Computed values

crystal & case & theory & remark & result \\
\hline
Al(CH3)2Cl/GaAs(110) (clean surface) & intact molecule, surface coverage 0.74 nm^-2 & rev-vdW-DF2//r2SCAN+rVV10 & the same calculation in r2SCAN+rVV10 missed its lab check & adsorption energy (against half a free [AlMe2Cl]2 molecule) -0.71 eV \\
one HCl molecule on free-standing monolayer h-BN with a ten-atom hole (two fused rings) whose 8 rim atoms each carry one H & the relaxed defect's two sides differ, and one is called the upper & rev-vdW-DF2 on r2SCAN+rVV10 geometries & r2SCAN+rVV10 missed its lab check on the few such cases measured & adsorption energy (in its physisorption well on the upper side, negative if bound) -0.241 eV; adsorption energy (in its physisorption well on the way out below, negative if bound) -0.243 eV \\
clean InP (110) facet & reaction GaCH3(g) → GaCH3* (adsorption of a growth species), lateral cell area of 1.47 nm² & HSE06-D3(BJ)//r2SCAN+rVV10 & not checked against measurements & adsorption energy (negative if bound) -1.90 eV \\
AlMe3 adsorbed on bare AlN(10-10) & coverage 1.08 per nm², intact & RPBE-D3//r2SCAN+rVV10 & not checked against measurements; at best metastable, as a reacted form is lower in r2SCAN+rVV10 & adsorption energy (against half a free Al2Me6 molecule) -2.29 eV \\
one Ar atom on a free-standing trigonal prismatic (1H) MoS$_2$ monolayer with one top-plane S atom removed & - & rev-vdW-DF2 on r2SCAN+rVV10 geometries & r2SCAN+rVV10 missed its lab check on the few such cases measured & adsorption energy (in its physisorption well on the upper side, negative if bound) -0.135 eV \\
AlMe3 adsorbed on bare monoclinic HfO2(-111) & coverage 0.76 per nm², intact & r2SCAN+rVV10 & not checked against measurements & adsorption energy (against half a free Al2Me6 molecule) -1.82 eV \\
atomic H on the Ni/Si-terminated NiSi(111) surface & axes b < a < c, 1.3 H atoms/nm², most stable site & rev-vdW-DF2 & this method missed its lab check on pure metals & adsorption energy (H taken from gaseous ½ H2, negative if exothermic) -0.63 eV \\
AlCl3 adsorbed on hydroxylated monoclinic ZrO2(-111), with 2.3 terminal OH, 2.3 bridging OH and 2.3 H2O per nm² & coverage 0.75 per nm², intact & r2SCAN+rVV10 & not checked against measurements; distant slab atoms move, so it may depend on the cell's size; a bond of the surface opens & adsorption energy (against half a free Al2Cl6 molecule) -2.74 eV \\
clean silicon (001) surface with a 2×1 reconstruction & reaction InCH3(g) → InCH3* (adsorption of a growth species), lateral cell area of 2.36 nm² & RPBE//r2SCAN+rVV10 & not checked against measurements & adsorption energy (negative if bound) -1.45 eV \\
atomic H on the Al/Ni-terminated NiAl(110) surface & 1.4 H atoms/nm², most stable site & RPBE on rescaled rev-vdW-DF2 geometries & the same calculation in rev-vdW-DF2 missed its lab check on pure metals & adsorption energy (H taken from gaseous ½ H2, negative if exothermic) -0.21 eV \\
atomic B on the Al-terminated θ-CuAl2(001) surface & B at 1.4 at./nm², strongest binding site & BEEF-vdW on rescaled rev-vdW-DF2 geometries & the same calculation in rev-vdW-DF2 missed its lab check on pure metals & adsorption energy (B taken from gaseous BH3 minus 3/2 H2, negative if exothermic) -0.01 eV \\
AlCl3 adsorbed on bare β-Si3N4(0001) & coverage 0.67 per nm², intact & r2SCAN+rVV10 & not checked against measurements; the surface is metastable, as it has a lower form; at best metastable, as a reacted form is lower in r2SCAN+rVV10 & adsorption energy (against half a free Al2Cl6 molecule) -3.49 eV \\